Simulation summary

We ran HSE on B substituting for C (site 3 of 4) in 8H-SiC (P63mc) (12.5% B) and found that its calculated HOMO-LUMO gap is 0.000 eV.

When Hf₄TeSe₆S (No. 156) is calculated with r2SCAN+rVV10, the average volume per atom is 25.8 Å³ per atom.

When Hf on the Nb site in WC-type niobium(III) nitride (substituted fraction x = 1/18) is calculated with PET-OMat-S (machine-learned potential), the substitution energy E_sub is -0.89 eV.

When the (112̄0) face of In₂PAs (No. 160) (4.3 Å thick layer) is calculated with GGA-PBE, the electron affinity (EA) is 3.57 eV.

When the (100) face of CaCdF₄ (No. 12) (18.7 Å thick layer) is calculated with HSE06@PBE, the electron affinity (EA) is 3.25 eV.

We ran PBE+D3(BJ) on a sheet of TaSSe (P21/m) (5 layers) and found that its cleavage energy Ecl is 0.57 J/m2.

When Hf₂MoWFe₈ (No. 156) is calculated with GGA-PBEsol (remark: doubtful), the D_calc is 12.05 g/cm^3, the average nearest-neighbor distance is 2.460 Å, the lattice parameter a is 4.706 Å, the unit-cell edge length c is 7.786 Å, the avg. distance from W to its 16 NNs is 2.799 Å and the avg. distance from Mo to its 16 NNs is 2.801 Å.

When the (010) face of CoPdSi₂ (No. 11) (9.9 Å thick layer) is calculated with AM05, the workfunction is 4.66 eV.